Computed values

* am-Ta2O5 with a surface OH concentration of 4.7 per nm², C atom (in C4H10Al; bonded to 3 H and C; C-C 1.54 Å) of the adsorbed product of the step O-H* + AlEt3 → O-AlEt2* + C2H6, 0.79 nm⁻² coverage: r2SCAN on r2SCAN+rVV10 geometries (remark: one small patch, and a learned potential made the glass; the surface is metastable, as it has a lower form; the product may have lower forms) C Bader charge (ground state) 0.05 e, QTAIM charge of C in the presence of the core hole, including the hole's charge -1.06 e, Bader electrons gained by the adsorbate upon core-hole creation (overestimates the charge transfer) 0.08
* bare TiN (100) substrate, C atom (in C10H24N3W; bonded to 3 H and C; one of 6 alike) of the adsorbed product of the step W(NtBu)2(NMe2)2 → W(NtBu)2(NMe2)* + NMe2*, 0.86 nm⁻² coverage: r2SCAN on r2SCAN+rVV10 geometries (remark: the product may have lower forms; the hole is probably overscreened in this small cell) QTAIM charge of C in the presence of the core hole, including the hole's charge -1.11 e, Bader electrons gained by the adsorbate upon core-hole creation (overestimates the charge transfer) 0.64
* OH/H-terminated Ge(100)-(2×1) (one of each per dimer, all OH on the same side of the dimer row), C atom (in CH3; bonded to 3 H, and to Ge of the surface) of reacted InMe3 (split into C2H6In (on O) and CH3 (on Ge)), 0.78 nm⁻² coverage: r2SCAN on r2SCAN+rVV10 geometries (remark: other products may be lower) C Bader charge (ground state) -0.35 e, QTAIM charge of C in the presence of the core hole, including the hole's charge -1.21 e, Bader electrons gained by the adsorbate upon core-hole creation (overestimates the charge transfer) 0.45
* hydroxylated α-Al2O3(0001) (15.3 bridging OH/nm²), C atom (in a molecule with no bond to the surface; bonded to H and 2 C; one of 5 alike) of intact adsorbed benzaldehyde, 0.73 nm⁻² coverage: r2SCAN on r2SCAN+rVV10 geometries (remark: less sure, as electrons probably drifted into a level that the hole pulls down) QTAIM charge of C in the presence of the core hole, including the hole's charge -1.22 e, Bader electrons gained by the adsorbate upon core-hole creation (overestimates the charge transfer) 0.15
* bare GaN(10-10), C atom (in C5HF6O2; bonded to O and 2 C, and to N of the surface) of reacted hexafluoroacetylacetone (enol) (split into C5HF6O2 (on Ga and N) and H (on N)), coverage 1.01 per nm²: r2SCAN on r2SCAN+rVV10 geometries (remark: other products may be lower) C Bader charge (ground state) 0.96 e, QTAIM charge of C in the presence of the core hole, including the hole's charge -0.13 e, Bader electrons gained by the adsorbate upon core-hole creation (overestimates the charge transfer) 0.62
* bare (001) surface of monoclinic HfO2, C atom (bonded to H, O and 2 C) of intact adsorbed AlMe2(OiPr), 0.95 nm⁻² coverage: r2SCAN on r2SCAN+rVV10 geometries (remark: the surface is metastable, as it has a lower form; at best metastable, as a reacted form is lower; a bond of the surface opens) C Bader charge (ground state) 0.42 e, QTAIM charge of C in the presence of the core hole, including the hole's charge -0.61 e, Bader electrons gained by the adsorbate upon core-hole creation (overestimates the charge transfer) 0.14
* single C atom inserted into amorphous WN, in one cell, at the highest saddle of the easiest endless path, with nearby atoms N 1.81, W 2.02, W 2.06, W 2.08, W 2.14, W 2.28 Å away: r²SCAN (remark: a learned potential made the glass) q_Bader(C) -1.21 e, C partial volume (approx.) 9.8 Å3, displacement of the most displaced host atom (W) 0.34 Å
* h-BN (P63/mmc), B on N's site next to C on N's site, at the measured lattice, charge -1, atom: C with 3 B at 1.49 to 1.51 Å, part of the defect: r²SCAN net Bader charge on C in the ground state -2.28 e
* bare Si(111), with adatoms and rest atoms (2×2), C atom (in C5H7O2; bonded to 3 H and C; one of 2 alike) of reacted acetylacetone (enol) (split into C5H7O2 (on Si) and H (on Si)), coverage 0.65 per nm²: r2SCAN on r2SCAN+rVV10 geometries (remark: the real surface's full reconstruction is left out; other products may be lower) C Bader charge (ground state) 0.00 e, initial-state ΔBE(C 1s) range across like atoms (max − min) 0.28 eV
* anatase TiO2(001) hydroxylated to 4.7 terminal OH groups/nm², C atom (in C11H19O2Ti; bonded to 3 H and C; 2.1 Å above the adsorbate-free surface's top heavy atom; one of 2 alike) of the adsorbed product of the step O-Ti(C5Me5)(OMe)2* + H2O → O-Ti(C5Me5)(OH)(OMe)* + MeOH (earlier: Ti(C5Me5)(OMe)3 binds at O-H and loses OMe as MeOH), 0.78 nm⁻² coverage: r2SCAN on r2SCAN+rVV10 geometries (remark: the real surface's full reconstruction is left out; the product may have lower forms) C Bader charge (ground state) 0.02 e, QTAIM charge of C in the presence of the core hole, including the hole's charge -1.11 e, Bader electrons gained by the adsorbate upon core-hole creation (overestimates the charge transfer) 0.12
* clean (111) surface of iridium, C atom (in CO; bonded to O, and to Ir of the surface) of reacted Co(CO)3(NO) (split into C2CoNO3 (on Ir) and CO (on Ir)), 0.98 nm⁻² coverage: r2SCAN on r2SCAN+rVV10 geometries (remark: other products may be lower) C Bader charge (ground state) 1.01 e, QTAIM charge of C in the presence of the core hole, including the hole's charge 0.31 e, Bader electrons gained by the adsorbate upon core-hole creation (overestimates the charge transfer) 1.11
* bare Mo(110), C atom (bonded to 3 H and N; one of 4 alike) of intact adsorbed SiH2(NMe2)2, coverage 0.89 per nm²: r2SCAN on r2SCAN+rVV10 geometries C Bader charge (ground state) 0.42 e, QTAIM charge of C in the presence of the core hole, including the hole's charge -0.74 e, Bader electrons gained by the adsorbate upon core-hole creation (overestimates the charge transfer) 0.52, initial-state ΔBE(C 1s) range across like atoms (max − min) 0.26 eV
* bare β-Si3N4(10-10), C atom (in C6H17HfN3; bonded to 2 H and N, and to N of the surface) of reacted Hf(NMe2)4 (split into C6H17HfN3 (on N and Si), H (on N) and C2H6N (on Si)), coverage 0.76 per nm²: r2SCAN on r2SCAN+rVV10 geometries (remark: other products may be lower) C Bader charge (ground state) 0.72 e, QTAIM charge of C in the presence of the core hole, including the hole's charge -0.43 e, Bader electrons gained by the adsorbate upon core-hole creation (overestimates the charge transfer) 0.68
* a-SiO2 terminated by OSi(CH3)3 (2.1 nm⁻²) and OH (2.1 nm⁻²), C atom (in C5H9N2, which has no bond to the surface; bonded to H and 2 N) of reacted 1,3-dimethylimidazol-2-ylidene (turned into C5H9N2 (with H from the slab, with no bond to the surface)), 0.69 nm⁻² coverage: r2SCAN on r2SCAN+rVV10 geometries (remark: one small patch, and a learned potential made the glass; the surface is metastable, as it has a lower form; other products may be lower) C Bader charge (ground state) 1.01 e, QTAIM charge of C in the presence of the core hole, including the hole's charge -0.16 e, Bader electrons gained by the adsorbate upon core-hole creation (overestimates the charge transfer) 0.12
* bare Ru(0001), C atom (bonded to 3 H and C) of intact adsorbed Pt(MeCp)Me3, coverage 0.99 per nm²: r2SCAN on r2SCAN+rVV10 geometries (remark: partly dissociated, with a bond stretched by over 18%; at best metastable, as a reacted form is lower) C Bader charge (ground state) -0.03 e
* clean (111) surface of copper, C atom (bonded to 3 H and Si) of intact adsorbed SiMe(OMe)3, 1.14 nm⁻² coverage: r2SCAN on r2SCAN+rVV10 geometries C Bader charge (ground state) -0.74 e
* bare 4H-SiC(11-20), surface C atom (bonded to 3 Si, and to C of the adsorbate; level with the adsorbate-free surface's top heavy atom) beside reacted acetylacetone (enol) (split into C5H7O2 (on C and Si) and H (on C)), coverage 0.93 per nm²: r2SCAN on r2SCAN+rVV10 geometries (remark: other products may be lower) C Bader charge (ground state) -2.02 e, QTAIM charge of C in the presence of the core hole, including the hole's charge -2.01 e
* (100)-oriented Si0.5Ge0.5 with a bare surface (tilted dimers, p(2×2) superstructure), C atom (in C4H10Ga; bonded to 3 H and C; one of 2 alike) of reacted GaEt3 (split into C4H10Ga (on Ge) and C2H5 (on Si)), 0.82 nm⁻² coverage: r2SCAN on r2SCAN+rVV10 geometries (remark: one random arrangement of the alloy; other products may be lower) C Bader charge (ground state) 0.07 e, QTAIM charge of C in the presence of the core hole, including the hole's charge -1.11 e, Bader electrons gained by the adsorbate upon core-hole creation (overestimates the charge transfer) 0.18
* bare TiSi2 (001) substrate (C54 phase), C atom (bonded to H, N and 2 C; one of 2 alike) of intact adsorbed SiH3(NiPr2), 0.64 nm⁻² coverage: r2SCAN on r2SCAN+rVV10 geometries (remark: the thin slab distorts; the surface is metastable, as it has a lower form; a bond of the surface opens; the hole is probably overscreened in this small cell; a charge-transfer final state, so the main line may lie higher) QTAIM charge of C in the presence of the core hole, including the hole's charge -0.70 e, Bader electrons gained by the adsorbate upon core-hole creation (overestimates the charge transfer) 0.45
* pristine β-Ga2O3(010), C atom (bonded to 3 H and C) of intact adsorbed EtOH, 0.73 nm⁻² coverage: r2SCAN on r2SCAN+rVV10 geometries (remark: the surface is metastable, as it has a lower form) C Bader charge (ground state) -0.06 e, QTAIM charge of C in the presence of the core hole, including the hole's charge -1.14 e, Bader electrons gained by the adsorbate upon core-hole creation (overestimates the charge transfer) 0.12
* am-InGaZnO4 with a surface OH concentration of 6.9 per nm², C atom (in C8H19N2Ta; bonded to N and 3 C) of the adsorbed product of the step O-H* + O-Ta(NtBu)(NEt2)2* → (O)2Ta(NtBu)(NEt2)* + HNEt2 (earlier: Ta(NtBu)(NEt2)3 binds at O-H and loses NEt2 as HNEt2), 0.86 nm⁻² coverage: r2SCAN on r2SCAN+rVV10 geometries (remark: one small patch, and a learned potential made the glass; the surface is metastable, as it has a lower form; the product may have lower forms) C Bader charge (ground state) 0.48 e, QTAIM charge of C in the presence of the core hole, including the hole's charge -0.64 e, Bader electrons gained by the adsorbate upon core-hole creation (overestimates the charge transfer) 0.16
* hydroxylated (001) surface of monoclinic ZrO2 with 7.5 bridging OH groups per nm², C atom (in C9H21O3Ti; bonded to H, O and 2 C; one of 3 alike) of the adsorbed product of the step O-H* + Ti(OiPr)4 → O-Ti(OiPr)3* + iPrOH, 0.93 nm⁻² coverage: r2SCAN on r2SCAN+rVV10 geometries (remark: the product may have lower forms) C Bader charge (ground state) 0.56 e, QTAIM charge of C in the presence of the core hole, including the hole's charge -0.50 e, Bader electrons gained by the adsorbate upon core-hole creation (overestimates the charge transfer) 0.16, initial-state ΔBE(C 1s) range across like atoms (max − min) 0.27 eV
* clean (110) surface of tungsten, C atom (bonded to 2 H and 2 C; one of 2 alike) of intact adsorbed trimethyl(pyrrolidino)silane, 0.88 nm⁻² coverage: r2SCAN on r2SCAN+rVV10 geometries C Bader charge (ground state) 0.00 e, QTAIM charge of C in the presence of the core hole, including the hole's charge -1.09 e, Bader electrons gained by the adsorbate upon core-hole creation (overestimates the charge transfer) 0.43, initial-state ΔBE(C 1s) range across like atoms (max − min) 0.06 eV